First-principles data

| crystal | case | theory | remark | result |
|---|---|---|---|---|
| GaN (wurtzite), Sr content 8.33% and Sn content 8.33% of cation sites | stress-free, one quasi-random Ga40Sr4Sn4N48 cell | r2SCAN meta-GGA | not checked against measurements | static permittivity perpendicular to c (at fixed strain) 10.76; static permittivity along c (at fixed strain) 12.06 |
| wurtzite ZnS with Mg on 4.17% of the cation sites | stress-free, one quasi-random Zn46Mg2S48 cell | GGA-PBEsol | not checked against measurements | static permittivity perpendicular to c (at fixed strain) 8.58; static permittivity along c (at fixed strain) 9.12; optical permittivity perpendicular to c 5.90; optical permittivity along c 6.02 |
| wurtzite ZnO doped with Ge (2.08% of cation sites), charge-compensated by cation vacancies (2.08% of cation sites) | stress-free, one quasi-random Zn46GeO48 cell | r2SCAN+rVV10 | not checked against measurements | static permittivity perpendicular to c (at fixed strain) 8.93; static permittivity along c (at fixed strain) 9.92 |
| wurtzite-structure ZnS with 25% of its cation sites occupied by Mg | stress-free, one quasi-random Zn36Mg12S48 cell | HSE06 hybrid DFT | not checked against measurements | static permittivity perpendicular to c (at fixed strain) 7.65; static permittivity along c (at fixed strain) 8.16; optical permittivity perpendicular to c 4.70; optical permittivity along c 4.79 |